Simulation summary

Q: What does ωB97X-D3(BJ) give for the gas-phase ligand exchange Rh(CH2CHCH2)(CO)2 + AlCl3 → RhCl(CO)2 + Al(CH2CHCH2)Cl2?
A: The bond length r(Rh–C) (reactant 1, reacting bond) is 2.17 Å, the Mayer bond order of the reacting Rh-C bond in the first reactant is 1.51, the Hirshfeld partial charge on the Rh atom of the first reactant is 0.16 e, the internuclear distance of the reacting Al–Cl bond in the second reactant is 2.07 Å, the Mayer's bond order for the reacting aluminum-chlorine bond in the second-listed reactant is 1.27 and the charge on the aluminum centre in the second reactant by Hirshfeld partitioning is 0.54 e.

Task: estimate the RPBE on rev-vdW-DF2 geometries result for one Au atom on defect-free freestanding single-layer 1H-TaS₂ (remark: the same calculation in r2SCAN+rVV10 missed its lab check).
Answer: binding energy at the most stable site, relative to the free atom (positive = bound) 0.93 eV and transition-state energy for penetration relative to the free atom 2.50 eV

Q: What does ωB97X-D3(BJ) give for gaseous Rh(CO)(N2) (name: carbonyl(dinitrogen)rhodium)?
A: The ZPE is 0.415 eV, the lowest vibrational frequency in the harmonic approximation is 65 1/cm and the maximum harmonic vibrational wavenumber is 2454 1/cm.

Task: estimate the r2SCAN+rVV10 result for the reaction HfCl4 → HfCl3* + Cl* at a full inhibitor layer of N,N-dimethylaniline (bound by PhNMe2 → C8H10N* + ½ H2; 2.0 per nm²), less one molecule per cell, on clean W(110) surface (supercell area of 1.48 nm²) (remark: not checked against measurements; from a constrained structure, not a true saddle).
Answer: transition-state energy referenced to the reactants at infinite separation -3.28 eV, reaction barrier from the adsorbed state 0.25 eV and change in transition-state energy due to the inhibitor (inhibited − uninhibited, most favorable site on each) -0.26 eV

Q: What does HSE06 on r2SCAN geometries give for one Ru atom inserted into a silicon-rich a-SiN:H network containing 13% hydrogen (net charge +1, Fermi energy at midgap, cell average over ground-state sites) (remark: not checked against measurements; the glass is a bond-switching model)?
A: The solution energy (atomic Ru reference) is -4.10 eV.

Task: estimate the PBEsol on rescaled r2SCAN geometries result for one additional Cl atom incorporated in an amorphous WN matrix (averaged over supercells, no ZPE correction) (remark: not checked against measurements; a most stable site has a host atom moved to another place, and a lower one may have been missed; the glass itself settled at a site, which makes this unsure; leaves out a cell with no converged saddle; for H in metallic glasses such barriers are mostly above the measured ones; a learned potential made the glass).
Answer: activation energy for diffusion 4.68 eV

Task: estimate the DFT-r2SCAN result for Zr on Ga's site in zinc-blende GaAs [F-43m].
Answer: closest zirconium–arsenic distance, charge state +1 2.59 Å, Zr off-site displacement, q = +1 0.17 Å, closest zirconium–arsenic distance, charge state 0 2.60 Å and Zr off-site displacement, q = 0 0.14 Å

Q: What does PBEsol on HSE06 geometries give for interstitial H next to interstitial H in hexagonal La2O3 [P-3m1] (charge -1, spin 1/2, about C2 symmetry, nucleus: La with 7 O at 2.35 to 2.87 Å and 1 H at 2.66 Å, 4.78 Å from the atom with the most spin, mean of 2 alike) (remark: this charge is never the stable one)?
A: The net unpaired spin inside the atomic Voronoi polyhedron is 0.005 electrons.

Q: What does HSE06-D3(BJ)//r2SCAN+rVV10 give for the reaction Hf* + 2 BBr3(g) → [2 B in Hf's place, with 2 Br adsorbed]* + HfBr4(g) at a top Hf atom (originally bonded to 5 O) on amorphous HfO₂ with an unpassivated surface (cell area 1.19 nm²) (remark: not checked against measurements; one patch of a glass that a learned potential made; the new atom lies far from the old one's site)?
A: The energy change of the conversion reaction is -5.05 eV.

Q: What does r2SCAN+rVV10 give for the etch step (*N)SiF3 + HCl(g) → *NH + SiClF3(g) (HCl breaking the last Si-N back bond; once the site has reacted with 2 HF) on NH₂/NH-terminated a-Si₃N₄ (4.3 NH₂ nm⁻², 4.3 NH nm⁻²) (at the Si atom initially coordinated to three F at 1.58, 1.58 and 1.58 Å and one N at 1.67 Å, breaking the 1.67 Å bond, 1.16 nm² supercell) (remark: its edge-sharing tetrahedra may be unusually reactive; one patch of a glass that a learned potential made; one site of one small amorphous model; the surface is metastable, as it has a lower form)?
A: The ZPE correction to the reaction energy (separated reactants → separated products) is 0.11 eV.

Q: What does r2SCAN+rVV10 give for wurtzite-structure GaN with 16.7% of its cation sites occupied by La (unstressed single-domain crystal, disorder represented by a single Ga₄₀La₈N₄₈ quasirandom cell) (remark: not checked against measurements)?
A: The elastic stiffness constant C11 is 262 GPa, the elastic stiffness constant C12 is 128 GPa, the elastic stiffness constant C13 is 104 GPa, the elastic stiffness constant C33 is 288 GPa and the elastic stiffness constant C44 is 66 GPa.

Task: estimate the DFT-r2SCAN result for a free-standing 3.06 nm thick (111) film of TiN [Fm-3m] (25 atomic layers, both faces Ti-terminated) (remark: this method missed its lab check on elements' work functions; magnetic here, unlike the bulk, perhaps spuriously).
Answer: work function 4.49 eV